Simulation summary

amorphous SiO2 with 4.1 OH per nm², band of the O-H stretch of hydrogen-bonded OH bonded to Si (the lower in wavenumber of 2 such; one mode per cell) at the reacting site before the step O-H* + O-SiCl3* → (O)2SiCl2* + HCl (earlier: SiCl4 binds at O-H and loses Cl as HCl), 1.5 nm² cell / r2SCAN+rVV10 (remark: not checked against measurements; one small patch, and a learned potential made the glass) / infrared intensity (per cell, field normal to the surface) 0.0 km/mol
H/Si(001)-(2×1) (fully covered apart from the reacting sites), band of the Si-H stretch of SiH bonded to Cl and two Si (one mode per cell) at the reacting site before the step Cl* + H* → HCl(g) (with both atoms from the first of two neighbouring top atoms that aren't dimerised (SiH-Cl and SiH-H); each site atom also has an outer H), simulation cell of 2.4 nm² / rev-vdW-DF2 (remark: not checked against measurements) / infrared intensity (per cell, field normal to the surface) 0.0 km/mol
bare Ru(0001), band of the antisymmetric C-H stretch of CH3 bonded to N (the higher in wavenumber of 2 such; 7 modes per cell) at the reacting site after the step Hf(NMe2)4 → Hf(NMe2)3* + NMe2*, 1.0 nm² cell / r2SCAN+rVV10 (remark: not checked against measurements; the product may have lower forms) / infrared intensity (per cell, field normal to the surface) 23 km/mol
bare α-Al2O3(0001), band of the antisymmetric N-C stretch of CH3 bonded to N (mixed with the skeletal bend at Al bonded to N and three O; one mode per cell) at the reacting site after the step SiMe3(NMe2) → SiMe3* + NMe2*, 1.4 nm² cell / GGA-PBEsol (remark: not checked against measurements; the product may have lower forms; rough, from few k-points) / infrared intensity (per cell, summed over both in-plane directions) 16 km/mol
β-Si3N4(0001) with 6.0 NH2 and 6.0 NH per nm², band of the symmetric N-H stretch of hydrogen-bonded NH2 bonded to Si (one mode per cell) at the reacting site after the step N-H* + HfCp(NMe2)3 → N-Hf(C5H5)(NMe2)2* + HNMe2, 1.5 nm² cell / GGA-PBEsol (remark: not checked against measurements; the product may have lower forms; rough, from few k-points) / infrared intensity (per cell, summed over both in-plane directions) 18 km/mol
H/Ge(001)-(2×1) (fully covered apart from the reacting sites), band of the rock of SiH3 bonded to Ge (4 modes per cell) at the reacting site after the step Si2H6(g) → SiH3* + SiH3* (at the two atoms of one dimer (bare Ge and bare Ge)), simulation cell of 2.6 nm² / GGA-PBEsol (remark: not checked against measurements; the product may have lower forms) / infrared intensity (per cell, field normal to the surface) 0.5 km/mol
H-covered 4H-SiC(000-1) with bilayer steps, band of the bend of SiH bonded to three C (4 modes per cell) at the reacting site before the step H* + H* → H2(g) (at two neighbouring atoms of a step's edge (Si-H and Si-H); with very narrow terraces), 2.6 nm² cell / r2SCAN+rVV10 (remark: not checked against measurements; less sure, as it couples to atoms that were held) / infrared intensity (per cell, field normal to the surface) 40 km/mol
hydroxylated hexagonal La2O3(0001), with 10.0 OH per nm², band of the bend of OH bonded to two La (mixed with the bend of OH bonded to three La; the lower in wavenumber of 2 such; one mode per cell), 1.2 nm² cell / GGA-PBEsol (remark: not checked against measurements; one of several forms of this termination) / infrared intensity (per cell, field normal to the surface) 13 km/mol
(10-10) face of AlN whose topmost Al atoms each carry one NH2 and whose topmost N atoms each carry one H, band of the Mo-O stretch of O bonded to Mo (mixed with the bend of NH bonded to Al and Mo; the higher in wavenumber of 2 such; one mode per cell) at the reacting site after the step N-H* + MoO2Cl2 → N-MoO2Cl* + HCl, simulation cell of 0.9 nm² / rev-vdW-DF2 (remark: not checked against measurements; the product may have lower forms) / infrared intensity (per cell, field normal to the surface) 1.3 km/mol
hydroxylated monoclinic ZrO2(-111) with terminal OH, bridging OH and H2O densities of 2.3, 2.3 and 2.3 nm⁻² respectively, band of the O-H stretch of hydrogen-bonded OH2 bonded to Zr (3 modes per cell), simulation cell of 1.3 nm² / rev-vdW-DF2 (remark: not checked against measurements) / infrared intensity (per cell, field normal to the surface) 18 km/mol
amorphous Ta2O5 with 4.7 OH per nm², band of the O-H stretch of hydrogen-bonded OH bonded to Ta (one mode per cell), 1.3 nm² cell / rev-vdW-DF2 (remark: not checked against measurements; one small patch, and a learned potential made the glass) / infrared intensity (per cell, field normal to the surface) 0.6 km/mol
H-passivated Si0.5Ge0.5(100)-2×1 surface with one H atom per dimer atom, band of the umbrella of CH3 bonded to Si (3 modes per cell) at the reacting site after the step Si-H* + SiMe3(NMe2) → Si-SiMe3* + HNMe2, simulation cell of 1.2 nm² / rev-vdW-DF2 (remark: not checked against measurements; one random arrangement of the alloy; the product may have lower forms) / infrared intensity (per cell, field normal to the surface) 5.1 km/mol